{"formula": "magnesium zinc iron oxide (Mg₃₀ZnFeO₃₂)", "sg": "P4/mmm", "case": "at 600 K", "xc": "r²SCAN+U", "50% thermal conductivity accumulation frequency at 100 nm grain size [cm^-1]": 144, "90% thermal conductivity accumulation frequency at 100 nm grain size [cm^-1]": 438}
{"formula": "Ruddlesden-Popper Sr₂MnO₄", "case": "at 600 K", "xc": "r²SCAN+U", "50% thermal conductivity accumulation frequency at 100 nm grain size [cm^-1]": 106, "90% thermal conductivity accumulation frequency at 100 nm grain size [cm^-1]": 405}
{"formula": "rubidium ruthenium oxide (Rb₄RuO₅)", "sg": "C2", "xc": "DFT (r2SCAN)", "remark": "has imaginary modes", "most negative phonon frequency [cm^-1]": -32, "highest lattice vibrational frequency [cm^-1]": 773, "zone-center wavenumber νLO of the highest longitudinal mode [cm^-1]": 773}
{"formula": "yttrium bismuth oxide (YBiO₄)", "sg": "P2₁/c", "xc": "DFT (r2SCAN)", "static εr": 18.9}
{"formula": "strontium lutetium oxide (SrLu₂O₄)", "sg": "Pnma", "case": "mobile holes (h⁺)", "xc": "r²SCAN + SOC", "maximum S²σ/τ at room temperature [×10¹⁰ W/(m K² s)]": 7.0, "maximum S²σ/τ at 600 K [×10¹⁰ W/(m K² s)]": 13, "maximum S²σ/τ at 900 K [×10¹⁰ W/(m K² s)]": 17}
{"formula": "Cd1 Cu2 S3 Si1 Te1", "sg": "Cm", "xc": "DFT (r2SCAN)", "remark": "signs depend on the cell's orientation", "second harmonic generation (SHG) coefficient d31 [pm/V]": 30.2, "second harmonic generation (SHG) coefficient d11 [pm/V]": 19.4, "second harmonic generation (SHG) coefficient d33 [pm/V]": 18.3, "second harmonic generation (SHG) coefficient d13 [pm/V]": 14.1, "second harmonic generation (SHG) coefficient d12 [pm/V]": 5.27, "second harmonic generation (SHG) coefficient d32 [pm/V]": 2.15}
{"formula": "Rh1 Sb1 Se1", "sg": "P2₁3", "case": "at 600 K", "xc": "DFT (r2SCAN)", "frequency at 50% cumulative lattice thermal conductivity [cm^-1]": 67, "frequency at 90% cumulative lattice thermal conductivity [cm^-1]": 147}
{"formula": "BiCrGeO6", "sg": "P42nm", "case": "at 300 K", "xc": "r²SCAN+U", "frequency at 50% cumulative lattice thermal conductivity [cm^-1]": 73, "frequency at 90% cumulative lattice thermal conductivity [cm^-1]": 162}
{"formula": "CaMg2F6", "sg": "C2/m", "case": "electrons", "xc": "HSE06 + SOC", "S at carrier concentration 1e+18 cm⁻³ and T = 900 K [μV/K]": -566, "S at carrier concentration 1e+19 cm⁻³ and T = 900 K [μV/K]": -369, "S at carrier concentration 1e+20 cm⁻³ and T = 900 K [μV/K]": -182}
{"formula": "Ba4AlSbO8", "sg": "Cmmm", "case": "at 300 K", "xc": "DFT (r2SCAN)", "lattice heat conductivity [W m⁻¹ K⁻¹]": 4.9, "kL (no isotope scattering) [W m⁻¹ K⁻¹]": 4.9, "lattice thermal conductivity κL for 100 nm grains [W m⁻¹ K⁻¹]": 3.2, "thermal diffusivity due to phonons [mm²/s]": 2.2, "volumetric heat capacity at constant volume [MJ/(m³ K)]": 2.24, "heat-capacity-weighted mean anharmonic linewidth relative to frequency (%)": 2.5}
{"formula": "Ge1 O1", "sg": "Imm2", "xc": "r²SCAN and r²SCAN+rVV10", "highest polar longitudinal optical phonon frequency [cm^-1]": 697}
{"formula": "barium platinum silicide (BaPtSi)", "sg": "P2₁3", "case": "mobile holes (h⁺)", "xc": "r²SCAN + SOC", "remark": "The undoped crystal's own electrons and holes change the coefficient by 10 μV/K or more up to 10²¹ per cm³ at 300 K, up to 10²¹ at 600 K and up to 10²¹ at 900 K, and the second set's often at heavier doping and lower temperature too. Those values hang on the overlap, and on giving electrons and holes the same relaxation time. HSE06 gives these bands no gap", "S at carrier concentration 1e+18 cm⁻³ and T = 600 K [μV/K]": 10, "S at carrier concentration 1e+19 cm⁻³ and T = 600 K [μV/K]": 10, "S at carrier concentration 1e+20 cm⁻³ and T = 600 K [μV/K]": 10, "S at carrier concentration 1e+21 cm⁻³ and T = 600 K [μV/K]": 12}
{"formula": "YAgTe2", "sg": "P-421m", "xc": "r²SCAN+rVV10 and r²SCAN", "remark": "signs depend on the cell's orientation", "d14 [pC/N]": -3.2, "d36 [pC/N]": -14.3}
{"formula": "bismuth iron titanium oxide (Bi₂FeTiO₆)", "sg": "P1", "xc": "r²SCAN+U", "average volume per atom [Å^3/atom]": 12.9}
{"formula": "thallium copper hafnium selenide (TlCuHfSe₃)", "sg": "Cmcm", "case": "mobile holes (h⁺)", "xc": "HSE06 + SOC", "S at carrier concentration 1e+18 cm⁻³ and T = 300 K [μV/K]": 488, "S at carrier concentration 1e+19 cm⁻³ and T = 300 K [μV/K]": 292, "S at carrier concentration 1e+20 cm⁻³ and T = 300 K [μV/K]": 113, "S at carrier concentration 1e+21 cm⁻³ and T = 300 K [μV/K]": 31}
{"formula": "AgSbO(SeO3)2", "sg": "Cmcm", "xc": "hybrid DFT (HSE06)", "optical permittivity ε_opt": 3.75, "index of refraction": 1.94, "optical birefringence": 0.165, "sub-bandgap reflectance": 0.102, "electronic dipole polarizability [Å³ per formula unit]": 17.1}